At the r²SCAN+rVV10 and r²SCAN level, InGaSe3 (Cmc2_1) (remark: signs depend on the cell's orientation) shows a piezoelectric stress constant (e15) of 0.11 C/m2, a piezoelectric stress constant (e24) of 0.05 C/m2, a piezoelectric stress constant (e31) of 0.01 C/m2, a piezoelectric stress constant (e32) of 0.01 C/m2 and a piezoelectric stress constant (e33) of -0.18 C/m2.
According to r2SCAN meta-GGA, Cu2HgSiSe4 (Pmn2_1) (remark: signs depend on the cell's orientation) has a piezoelectric stress constant (e15) of -0.21 C/m2, a piezoelectric stress constant (e24) of -0.06 C/m2, a piezoelectric stress constant (e31) of -0.11 C/m2, a piezoelectric stress constant (e32) of -0.21 C/m2 and a piezoelectric stress constant (e33) of 0.24 C/m2.
At the PBEsol+U level, AgBiFe2O6(O2) (P1) (remark: signs depend on the cell's orientation) shows a piezoelectric stress constant (e31) of 0.26 C/m2, a piezoelectric stress constant (e32) of -0.08 C/m2, a piezoelectric stress constant (e33) of -0.01 C/m2, a piezoelectric stress constant (e34) of 0.08 C/m2, a piezoelectric stress constant (e35) of 0.11 C/m2 and a piezoelectric stress constant (e36) of 0.53 C/m2.
At the r²SCAN+U and HSE06 level, GaAl2VO6 (R3) (remark: signs depend on the cell's orientation) shows a piezoelectric stress constant (e11) of -0.64 C/m2, a piezoelectric stress constant (e14) of 0.11 C/m2, a piezoelectric stress constant (e15) of 0.61 C/m2, a piezoelectric stress constant (e22) of -0.04 C/m2, a piezoelectric stress constant (e31) of 0.31 C/m2 and a piezoelectric stress constant (e33) of 0.90 C/m2.